First-principles data

Compound & Space group & Method & Near-Fermi-level density of states (DOS, window half-width ≈ 0.4 eV) [states/eV per atom] & Largest atomic spin magnetic moment [Bohr magnetons] \\
\hline
FeIr$_5$ & P4/mmm & r2SCAN meta-GGA & 0.832 & 3.062 \\